First-principles data

1. As₂GeTe₄ (R3̄m, #166): r2SCAN with spin-orbit coupling r2SCAN+SOC band gap 0.30 eV
2. rucklidgeite (PbBi2Te4) (R-3m): r2SCAN with spin-orbit coupling r2SCAN+SOC band gap 0.15 eV, topological gap Δ_topo at the r2SCAN level 0.15 eV
3. Au₃P₂Tl₃ (R3̄m, #166): r2SCAN with spin-orbit coupling r2SCAN+SOC band gap 0.00 eV, topological gap Δ_topo at the r2SCAN level 0.00 eV
4. AuS₂Tl (I4̄2d, #122): r2SCAN with spin-orbit coupling r2SCAN+SOC band gap 0.15 eV
5. BiLaSe (I4/mmm, #139): r2SCAN with spin-orbit coupling r2SCAN+SOC band gap 0.00 eV, topological gap Δ_topo at the r2SCAN level 0.00 eV
6. Cd3Po2Se (Imm2): r2SCAN with spin-orbit coupling r2SCAN+SOC band gap 0.08 eV, topological gap Δ_topo at the r2SCAN level 0.08 eV
7. tin(II) telluride (SnTe) (Cmcm, #63): r2SCAN with spin-orbit coupling r2SCAN+SOC band gap 0.00 eV
8. KSbSn (P6₃mc, #186): r2SCAN with spin-orbit coupling r2SCAN+SOC band gap 0.50 eV, topological gap Δ_topo at the r2SCAN level 0.00 eV
9. Na2HgSn (Cmcm): r2SCAN with spin-orbit coupling r2SCAN+SOC band gap 0.00 eV, topological gap Δ_topo at the r2SCAN level 0.00 eV